First-principles data

Task: estimate the B3LYP-D4/C-PCM result for the first intermediate in the aqueous cleavage of the Si-As bond of SiH2(OH)-AsH2 (a cluster model of arsenic-doped silicon) by OH⁻ (3 further explicit waters, etchant at 1 mol/L, associative path; at this point: adduct).
Answer: Si-As distance (bond to the leaving group) 2.674 Å

Task: estimate the B3LYP-D4/C-PCM result for the first transition state in the aqueous cleavage of the Si-As bond of SiH2(OH)-AsH2 (a cluster model of arsenic-doped silicon) by HF2⁻ (3 further explicit waters, etchant at 1 mol/L, associative path; at this point: Si-F forms).
Answer: Si-As distance (bond to the leaving group) 2.390 Å, magnitude of the imaginary frequency 49 cm-1, Si-F distance (forming bond) 2.214 Å and angle between the forming bond and the bond to the leaving group 82 degrees